Computed values

Crystal; Symmetry; Method; Result
InRu2Y3; No. 123; v2-sregTM; density of states within about 0.2 eV of the Fermi level 0.534 states/eV per atom
CdK2; No. 191; DFT-LDA; "density of states within about 0.2 eV of the Fermi level 0.773 states/eV per atom; mean Fermi velocity 5.522 10⁵ m/s; shear modulus (Hill average) 2.06 GPa; Young's modulus (Hill average) 5.75 GPa; elastic constant C11 13.28 GPa; elastic constant C12 10.87 GPa"
Co7V3; No. 12; r2SCAN meta-GGA; density of states within about 0.2 eV of the Fermi level 0.870 states/eV per atom
Ge2Se2SnTe2; No. 12; rev-vdW-DF2; density of states within about 0.2 eV of the Fermi level 0.405 states/eV per atom